Simulation summary

According to DFT-r2SCAN, an O atom (bonded to 3 In and 1 Zn; 3.55 Å from the defect) at an O vacancy holding two H (charge +2; as one H on metal and a hydroxyl; the missing O was bonded to 2 In and 2 Zn; nearest metals Zn at 1.7 Å, Zn at 1.9 Å, In at 2.9 Å, In at 3.4 Å and Ga at 3.5 Å) in amorphous InGaZnO₄ generated with a cooling rate of 270 K/ps (remark: such values missed their lab check; a learned potential made the glass; includes a lasting rearrangement of the glass) has a ¹⁷O quadrupole coupling constant (C_Q) of 3.48 MHz and an EFG tensor asymmetry of 0.89.